t-ZrO2, C in an interstitial position | DD-RSH-CAM | nearest-neighbor C-O distance (charge state -2) 1.40 Å
ZnO, C on the O site | DD-RSH-CAM (remark: this charge state isn't settled) | nearest-neighbor C-O distance (charge state +6) 1.26 Å | displacement of C from the lattice site in charge state +6 2.13 Å
orthorhombic MgZnO2 (No. 26), C on the O site, an ordered alloy, on the 2a site with 2 Mg + 2 Zn neighbours at a mean 1.98 Å | DD-RSH-CAM | nearest-neighbor C-O distance (charge state +6) 1.27 Å | displacement of C from the lattice site in charge state +6 2.11 Å | nearest-neighbor C-O distance (charge state +4) 1.26 Å | displacement of C from the lattice site in charge state +4 2.09 Å | nearest-neighbor C-O distance (charge state +3) 1.27 Å | displacement of C from the lattice site in charge state +3 2.25 Å